Simulation summary

## substitutional W on Al sites at the Al$_3$Sc(111)/TaN(0001) interface (WC-type TaN, N-terminated), one solute atom per 0.87 nm², matched at 1:4 surface cells, rotated by 0°, TaN strained by -1.6% and -1.6%
DFT-r2SCAN results
remark: not checked against measurements; an idealized interface, with no sites tried inside the TaN; a lower, rearranged form isn't counted
segregation energy from a substitutional site in bulk Al3Sc (negative if bound) (most stable site): -0.22 eV